monoclinic Cs2C2O4 (P21/c)
functional: r2SCAN
5p-projected electron count per Cs site in the occupied bands: 6.0
occupied Cs 5p band centre relative to the VBM: -6.95 eV
2p-projected electron count per C site in the occupied bands: 1.9
occupied C 2p band centre relative to the VBM: -6.46 eV
2p-projected electron count per O site in the occupied bands: 4.8
occupied O 2p band centre relative to the VBM: -3.13 eV

tetragonal ZrPd9Cu2 (P4/mmm)
functional: r2SCAN
4d-projected electron count per Zr site in the occupied bands: 2.7
E_F-referenced center of mass of the occupied Zr 4d partial DOS: -3.25 eV
4d-projected electron count per Pd site in the occupied bands: 9.3
E_F-referenced center of mass of the occupied Pd 4d partial DOS: -2.78 eV
3d-projected electron count per Cu site in the occupied bands: 9.8
E_F-referenced center of mass of the occupied Cu 3d partial DOS: -2.12 eV

Hf2ZrAlN (Cmcm)
functional: r2SCAN
2p-projected electron count per N site in the occupied bands: 4.1
E_F-referenced center of mass of the occupied N 2p partial DOS: -5.14 eV

monoclinic C2H4N6O2 (C2/c)
functional: r²SCAN+rVV10
2p-projected electron count per N site in the occupied bands: 3.2
occupied N 2p band centre relative to the VBM: -5.65 eV

monoclinic La2RuAg (P2/m)
functional: r2SCAN
4d-projected electron count per Ag site in the occupied bands: 9.8
E_F-referenced center of mass of the occupied Ag 4d partial DOS: -5.12 eV

orthorhombic CuPtAsS2 (Cmc21)
functional: r2SCAN
4p-projected electron count per As site in the occupied bands: 3.2
E_F-referenced center of mass of the occupied As 4p partial DOS: -5.15 eV
3p-projected electron count per S site in the occupied bands: 4.6
E_F-referenced center of mass of the occupied S 3p partial DOS: -4.47 eV

tetragonal Rh3IrIn4 (P4/mmm)
functional: r2SCAN
4d-projected electron count per Rh site in the occupied bands: 8.5
E_F-referenced center of mass of the occupied Rh 4d partial DOS: -2.42 eV
5d-projected electron count per Ir site in the occupied bands: 8.2
E_F-referenced center of mass of the occupied Ir 5d partial DOS: -2.67 eV
5s-projected electron count per In site in the occupied bands: 0.9
E_F-referenced center of mass of the occupied In 5s partial DOS: -7.02 eV

orthorhombic TbFe6Ga6 (Immm)
functional: r2SCAN
5d-projected electron count per Tb site in the occupied bands: 2.5
E_F-referenced center of mass of the occupied Tb 5d partial DOS: -2.79 eV
3d-projected electron count per Fe site in the occupied bands: 6.8
E_F-referenced center of mass of the occupied Fe 3d partial DOS: -2.46 eV
4s-projected electron count per Ga site in the occupied bands: 1.2
E_F-referenced center of mass of the occupied Ga 4s partial DOS: -6.62 eV

orthorhombic KTl2F3 (Immm)
functional: r2SCAN
3p-projected electron count per K site in the occupied bands: 6.0
occupied K 3p band centre relative to the VBM: -11.60 eV
6s-projected electron count per Tl site in the occupied bands: 1.8
occupied Tl 6s band centre relative to the VBM: -2.98 eV
6p-projected electron count per Tl site in the occupied bands: 0.5
occupied Tl 6p band centre relative to the VBM: -3.22 eV

orthorhombic BaZr5N7 (Cmcm)
functional: r2SCAN
5p-projected electron count per Ba site in the occupied bands: 5.9
E_F-referenced center of mass of the occupied Ba 5p partial DOS: -12.93 eV
4d-projected electron count per Zr site in the occupied bands: 2.1
E_F-referenced center of mass of the occupied Zr 4d partial DOS: -4.48 eV
2p-projected electron count per N site in the occupied bands: 4.2
E_F-referenced center of mass of the occupied N 2p partial DOS: -4.09 eV

tetragonal Rb3UF8 (I4/mmm)
functional: r²SCAN+U
4p-projected electron count per Rb site in the occupied bands: 6.0
occupied Rb 4p band centre relative to the VBM: -8.63 eV
6d-projected electron count per U site in the occupied bands: 1.3
occupied U 6d band centre relative to the VBM: -4.51 eV
5f-projected electron count per U site in the occupied bands: 2.3
occupied U 5f band centre relative to the VBM: -2.25 eV

tetragonal NiRhIr4 (P4/mmm)
functional: r2SCAN
3d-projected electron count per Ni site in the occupied bands: 8.8
E_F-referenced center of mass of the occupied Ni 3d partial DOS: -2.00 eV
4d-projected electron count per Rh site in the occupied bands: 8.2
E_F-referenced center of mass of the occupied Rh 4d partial DOS: -3.29 eV
5d-projected electron count per Ir site in the occupied bands: 7.8
E_F-referenced center of mass of the occupied Ir 5d partial DOS: -3.91 eV

Ba3Rh6PtB2 (R-3m)
functional: r2SCAN
5p-projected electron count per Ba site in the occupied bands: 5.9
E_F-referenced center of mass of the occupied Ba 5p partial DOS: -13.11 eV
4d-projected electron count per Rh site in the occupied bands: 8.4
E_F-referenced center of mass of the occupied Rh 4d partial DOS: -2.11 eV
5d-projected electron count per Pt site in the occupied bands: 9.2
E_F-referenced center of mass of the occupied Pt 5d partial DOS: -2.78 eV

triclinic C12H11ClN4O (P-1)
functional: r²SCAN+rVV10
2p-projected electron count per N site in the occupied bands: 3.8
occupied N 2p band centre relative to the VBM: -4.47 eV
3p-projected electron count per Cl site in the occupied bands: 5.1
occupied Cl 3p band centre relative to the VBM: -3.43 eV

orthorhombic BaSn2O3 (Cmcm)
functional: r2SCAN
5p-projected electron count per Ba site in the occupied bands: 5.9
occupied Ba 5p band centre relative to the VBM: -12.35 eV
5s-projected electron count per Sn site in the occupied bands: 1.4
occupied Sn 5s band centre relative to the VBM: -5.11 eV
5p-projected electron count per Sn site in the occupied bands: 1.4
occupied Sn 5p band centre relative to the VBM: -3.18 eV

hexagonal Sr3InN3 (P63/m)
functional: r2SCAN
5s-projected electron count per In site in the occupied bands: 1.0
occupied In 5s band centre relative to the VBM: -5.84 eV
5p-projected electron count per In site in the occupied bands: 1.5
occupied In 5p band centre relative to the VBM: -3.48 eV
2p-projected electron count per N site in the occupied bands: 4.5
occupied N 2p band centre relative to the VBM: -1.05 eV

orthorhombic Nb12IrIn3 (Pmmm)
functional: r2SCAN
5p-projected electron count per In site in the occupied bands: 2.3
E_F-referenced center of mass of the occupied In 5p partial DOS: -2.67 eV

monoclinic KNaZnH4 (P21/m)
functional: r2SCAN
3p-projected electron count per K site in the occupied bands: 6.0
occupied K 3p band centre relative to the VBM: -12.74 eV
3d-projected electron count per Zn site in the occupied bands: 10
occupied Zn 3d band centre relative to the VBM: -5.14 eV
1s-projected electron count per H site in the occupied bands: 1.6
occupied H 1s band centre relative to the VBM: -1.54 eV

RbPbPSe4 (P21/m)
functional: r²SCAN+rVV10
4p-projected electron count per Rb site in the occupied bands: 6.0
occupied Rb 4p band centre relative to the VBM: -10.52 eV
6s-projected electron count per Pb site in the occupied bands: 2.0
occupied Pb 6s band centre relative to the VBM: -6.80 eV
6p-projected electron count per Pb site in the occupied bands: 1.5
3p-projected electron count per P site in the occupied bands: 2.9

monoclinic RbBa(NH2)3 (C2/c)
functional: r2SCAN
1s-projected electron count per H site in the occupied bands: 0.4
occupied H 1s band centre relative to the VBM: -5.65 eV

tetragonal Sc2IrSi2 (P4/mbm)
functional: r2SCAN
3d-projected electron count per Sc site in the occupied bands: 1.9
E_F-referenced center of mass of the occupied Sc 3d partial DOS: -2.09 eV
5d-projected electron count per Ir site in the occupied bands: 8.1
E_F-referenced center of mass of the occupied Ir 5d partial DOS: -3.08 eV
3p-projected electron count per Si site in the occupied bands: 3.1
E_F-referenced center of mass of the occupied Si 3p partial DOS: -3.52 eV

monoclinic CaPdSi (P21/c)
functional: r2SCAN
4d-projected electron count per Pd site in the occupied bands: 9.4
E_F-referenced center of mass of the occupied Pd 4d partial DOS: -3.76 eV
3p-projected electron count per Si site in the occupied bands: 3.4
E_F-referenced center of mass of the occupied Si 3p partial DOS: -2.99 eV

monoclinic La3Ag4Si2 (C2/m)
functional: r2SCAN
3p-projected electron count per Si site in the occupied bands: 3.3
E_F-referenced center of mass of the occupied Si 3p partial DOS: -2.02 eV

trigonal ordered W0.25Mo0.75Te0.5Se1.5 (P3m1)
functional: r²SCAN+rVV10
5d-projected electron count per W site in the occupied bands: 5.0
occupied W 5d band centre relative to the VBM: -3.39 eV
4d-projected electron count per Mo site in the occupied bands: 5.3
occupied Mo 4d band centre relative to the VBM: -2.97 eV
5s-projected electron count per Te site in the occupied bands: 1.8
occupied Te 5s band centre relative to the VBM: -11.37 eV

Mn5Si3-type Zr5Si3 (P63/mcm)
functional: r2SCAN
4d-projected electron count per Zr site in the occupied bands: 3.1
E_F-referenced center of mass of the occupied Zr 4d partial DOS: -1.92 eV
3p-projected electron count per Si site in the occupied bands: 3.0
E_F-referenced center of mass of the occupied Si 3p partial DOS: -2.76 eV

Hf2Pt3 (Cmcm)
functional: r2SCAN
5d-projected electron count per Hf site in the occupied bands: 2.9
E_F-referenced center of mass of the occupied Hf 5d partial DOS: -3.30 eV
5d-projected electron count per Pt site in the occupied bands: 8.9
E_F-referenced center of mass of the occupied Pt 5d partial DOS: -3.75 eV

trigonal ordered CaIn1.5Ga0.5 (P3m1)
functional: r2SCAN
5s-projected electron count per In site in the occupied bands: 1.1
E_F-referenced center of mass of the occupied In 5s partial DOS: -6.29 eV
5p-projected electron count per In site in the occupied bands: 2.5
E_F-referenced center of mass of the occupied In 5p partial DOS: -2.79 eV
4s-projected electron count per Ga site in the occupied bands: 1.2
E_F-referenced center of mass of the occupied Ga 4s partial DOS: -6.74 eV

hexagonal La3TiSb5 (P63/mcm)
functional: r²SCAN+rVV10
5d-projected electron count per La site in the occupied bands: 2.2
4f-projected electron count per La site in the occupied bands: 0.2
E_F-referenced center of mass of the occupied La 4f partial DOS: -1.48 eV
3d-projected electron count per Ti site in the occupied bands: 2.9
E_F-referenced center of mass of the occupied Ti 3d partial DOS: -1.93 eV
5s-projected electron count per Sb site in the occupied bands: 1.6

Ba3InRuIrO9 (P63mc)
functional: r2SCAN
4d-projected electron count per Ru site in the occupied bands: 5.7
occupied Ru 4d band centre relative to the VBM: -4.80 eV
5d-projected electron count per Ir site in the occupied bands: 6.6
occupied Ir 5d band centre relative to the VBM: -3.82 eV
2p-projected electron count per O site in the occupied bands: 5.0
occupied O 2p band centre relative to the VBM: -3.53 eV

tetragonal CuInI4 (I-4)
functional: r²SCAN+rVV10
3d-projected electron count per Cu site in the occupied bands: 9.8
occupied Cu 3d band centre relative to the VBM: -0.99 eV
5s-projected electron count per In site in the occupied bands: 1.1
occupied In 5s band centre relative to the VBM: -6.53 eV
5p-projected electron count per In site in the occupied bands: 1.6
5p-projected electron count per I site in the occupied bands: 5.3

monoclinic NaAgZn2F6 (C2/c)
functional: r2SCAN
4d-projected electron count per Ag site in the occupied bands: 10
occupied Ag 4d band centre relative to the VBM: -0.45 eV
3d-projected electron count per Zn site in the occupied bands: 9.9
occupied Zn 3d band centre relative to the VBM: -4.15 eV
2p-projected electron count per F site in the occupied bands: 5.8
occupied F 2p band centre relative to the VBM: -3.53 eV

La2ZnP (Cmcm)
functional: r²SCAN+rVV10
3p-projected electron count per P site in the occupied bands: 3.8
E_F-referenced center of mass of the occupied P 3p partial DOS: -2.35 eV